Computed values

wurtzite MgSe (space group No. 186), ε$_{biax}$ = +2.4% in the (11$\bar{2}$0) plane
functional: DFT-r2SCAN
remark: without LO-TO splitting
highest phonon wavenumber at q = 0 (without LO–TO splitting): 293 cm^-1

WMo$_{3}$N$_{4}$ (space group No. 164)
functional: MACE-MPA-0 (machine-learned potential)
remark: without LO-TO splitting
highest phonon wavenumber at q = 0 (without LO–TO splitting): 616 cm^-1

BaMn$_{2}$Bi$_{2}$ (space group No. 164)
functional: SevenNet-0 (machine-learned potential)
remark: not the ground state; without LO-TO splitting
highest phonon wavenumber at q = 0 (without LO–TO splitting): 157 cm^-1

CoGe (space group No. 62), -3% (010) biaxial strain, out-of-plane dimension fixed
functional: PET-OMAD-S (machine-learned potential)
remark: without LO-TO splitting
highest phonon wavenumber at q = 0 (without LO–TO splitting): 340 cm^-1